DFT results

formula, symmetry, case, method, result, observed
MnScTiO4, C2/c, -, r2SCAN+U+rVV10, ρ 4.22 g/cm^3; energy relative to the most stable decomposition products 27 meV atom⁻¹, -
Cs4PbMnTe4, I-4, -, GGA-PBE, ρ 4.64 g/cm^3; energy relative to the most stable decomposition products 50 meV atom⁻¹; cohesive energy E_c 2.69 eV atom⁻¹, -
Ca1 Cl1 N1 Sr1, "P21/m, monoclinic", -, r2SCAN+rVV10, ρ 3.56 g/cm^3; energy relative to the most stable decomposition products 12 meV atom⁻¹; cohesive energy E_c 4.38 eV atom⁻¹, -
VO, Pm-3m, -, r2SCAN+U+rVV10, ρ 5.30 g/cm^3; energy relative to the most stable decomposition products 293 meV atom⁻¹; electronic density of states at the Fermi level N(E_F) 0.36 per eV per atom, "VO (rock-salt, Fm-3m): density 5.758 g/cm³ (287 K)"
Cu2Cd Laves phase, "P63/mmc, hexagonal", -, r²SCAN, ρ 9.28 g/cm^3; energy relative to the most stable decomposition products 2 meV atom⁻¹; cohesive energy E_c 2.95 eV atom⁻¹; electronic density of states at the Fermi level N(E_F) 0.35 per eV per atom, -
MgSiAs2, Pna21, -, r²SCAN, ρ 3.57 g/cm^3; energy relative to the most stable decomposition products -18 meV atom⁻¹; cohesive energy E_c 3.45 eV atom⁻¹, -
C2 Co1 Na1 O6, "R-3, rhombohedral", NM calculation, r²SCAN, ρ 3.49 g/cm^3; cohesive energy E_c 5.35 eV atom⁻¹, -
strontium triarsenide, "C2/m, monoclinic", -, r2SCAN+rVV10, ρ 5.19 g/cm^3; energy relative to the most stable decomposition products -50 meV atom⁻¹; cohesive energy E_c 3.53 eV atom⁻¹; electronic density of states at the Fermi level N(E_F) 0.06 per eV per atom, -
indium hafnium iodide In2HfI6, "P21/c, monoclinic", -, r2SCAN+rVV10, ρ 5.55 g/cm^3; energy relative to the most stable decomposition products -22 meV atom⁻¹; cohesive energy E_c 3.12 eV atom⁻¹, -
Cu3ScSe3, R-3, -, r²SCAN, ρ 6.07 g/cm^3; energy relative to the most stable decomposition products 24 meV atom⁻¹; cohesive energy E_c 4.11 eV atom⁻¹, "Cu3ScSe3 (trigonal, Cu2Gd2/3Se2 type): density 6.34 g/cm³ (X-ray)"
C2 Cl3 N1 S2, "P21/m, monoclinic", -, r2SCAN+rVV10, ρ 2.08 g/cm^3; energy relative to the most stable decomposition products 187 meV atom⁻¹; cohesive energy E_c 3.79 eV atom⁻¹, -
hafnium tantalum nitride Hf3Ta2N3, "I4/mmm, tetragonal", -, GGA-PBE, ρ 14.33 g/cm^3; energy relative to the most stable decomposition products 3 meV atom⁻¹; cohesive energy E_c 7.66 eV atom⁻¹; electronic density of states at the Fermi level N(E_F) 0.39 per eV per atom, -
Br1 I6 S1 Ta3, "P3m1, trigonal", -, r2SCAN+rVV10, ρ 7.13 g/cm^3; cohesive energy E_c 4.18 eV atom⁻¹, -
TlS, Pnma, -, r2SCAN+rVV10, ρ 6.84 g/cm^3; cohesive energy E_c 2.99 eV atom⁻¹, "TlS (tetragonal, I4/mcm): density 7.62 g/cm³"
potassium hexachloroniobate(V), "P312, trigonal", -, r2SCAN+rVV10, ρ 2.17 g/cm^3; cohesive energy E_c 3.68 eV atom⁻¹, -
Y-Mg-Ga compound Y2Mg5Ga2, "Amm2, orthorhombic", -, r²SCAN, ρ 3.52 g/cm^3; energy relative to the most stable decomposition products 112 meV atom⁻¹; cohesive energy E_c 2.77 eV atom⁻¹; electronic density of states at the Fermi level N(E_F) 0.48 per eV per atom, -
titanium tantalum oxide TiTaO4, "C2/m, monoclinic", -, r2SCAN+U, ρ 7.05 g/cm^3; energy relative to the most stable decomposition products 38 meV atom⁻¹, -
barium aluminum sulfide, "Fddd, orthorhombic", -, r²SCAN, ρ 2.97 g/cm^3; energy relative to the most stable decomposition products -44 meV atom⁻¹; cohesive energy E_c 4.74 eV atom⁻¹, -
Be3ONF, R3m, -, r2SCAN+rVV10, ρ 2.92 g/cm^3; energy relative to the most stable decomposition products 21 meV atom⁻¹; cohesive energy E_c 5.76 eV atom⁻¹, -
As1 Ca1 Fe1 O5, "C2/c, monoclinic", -, r2SCAN+U, ρ 4.28 g/cm^3; energy relative to the most stable decomposition products 12 meV atom⁻¹, -
Cs1 Hg1 S3 Sb1, "Cmc21, orthorhombic", -, r2SCAN+rVV10, ρ 5.24 g/cm^3; energy relative to the most stable decomposition products 58 meV atom⁻¹; cohesive energy E_c 2.88 eV atom⁻¹, -
lithium thallium oxide LiTlO2, "I41/amd, tetragonal", -, GGA-PBE, ρ 8.09 g/cm^3; energy relative to the most stable decomposition products 56 meV atom⁻¹; cohesive energy E_c 3.55 eV atom⁻¹, -
bismuth thiochloride, "P3m1, trigonal", -, r2SCAN+D4, ρ 5.38 g/cm^3, "BiSCl (Pnma): density 6.04 g/cm³ (298 K, X-ray)"
niobium iron antimonide half-Heusler, -, -, GGA-PBE, ρ 8.50 g/cm^3; cohesive energy E_c 5.21 eV atom⁻¹, -
technetium osmium carbide Tc2OsC, "P3m1, trigonal", -, r²SCAN, ρ 13.82 g/cm^3; energy relative to the most stable decomposition products 18 meV atom⁻¹; cohesive energy E_c 7.13 eV atom⁻¹; electronic density of states at the Fermi level N(E_F) 0.39 per eV per atom, -
Cs2 O11 P4, "P1, triclinic", -, r²SCAN, ρ 3.02 g/cm^3; cohesive energy E_c 5.04 eV atom⁻¹, -
cubic NaMn7O12, -, -, r²SCAN, ρ 5.13 g/cm^3; energy relative to the most stable decomposition products -3 meV atom⁻¹; cohesive energy E_c 4.96 eV atom⁻¹; electronic density of states at the Fermi level N(E_F) 0.20 per eV per atom, -
Cs4CuO3, Cmcm, -, r²SCAN, ρ 4.11 g/cm^3; energy relative to the most stable decomposition products 166 meV atom⁻¹; cohesive energy E_c 2.87 eV atom⁻¹; electronic density of states at the Fermi level N(E_F) 0.19 per eV per atom, -
rubidium copper nickel fluoride RbCuNiF6, "Imma, orthorhombic", -, r²SCAN, ρ 4.17 g/cm^3; energy relative to the most stable decomposition products -2 meV atom⁻¹; cohesive energy E_c 3.88 eV atom⁻¹; electronic density of states at the Fermi level N(E_F) 0.22 per eV per atom, -
Ta-Co-Ni compound TaCoNi2, "Amm2, orthorhombic", -, r²SCAN, ρ 12.49 g/cm^3; energy relative to the most stable decomposition products 7 meV atom⁻¹; cohesive energy E_c 5.75 eV atom⁻¹; electronic density of states at the Fermi level N(E_F) 0.24 per eV per atom, -
Rb2SiH6, Fm-3m, -, r²SCAN, ρ 2.55 g/cm^3; energy relative to the most stable decomposition products -53 meV atom⁻¹; cohesive energy E_c 2.50 eV atom⁻¹, -
Ni9Sn, P4/mmm, -, r²SCAN, ρ 9.47 g/cm^3; energy relative to the most stable decomposition products 32 meV atom⁻¹; cohesive energy E_c 4.54 eV atom⁻¹; electronic density of states at the Fermi level N(E_F) 1.06 per eV per atom, -